DFT results

* gas-phase dissociation BMe2(dmp)⁺ → BMe2⁺ + dmp, dmp: 3-dimethylaminopropyl: ωB97M-V//ωB97X-D3(BJ) (remark: not checked against measurements) E_diss at 0 K 3.03 eV
* gas-phase dissociation AsMe2(NEtMe)⁺ → AsMe2 + NEtMe⁺ (rearranged): ωB97M-V//ωB97X-D3(BJ) (remark: not checked against measurements) E_diss at 0 K 0.32 eV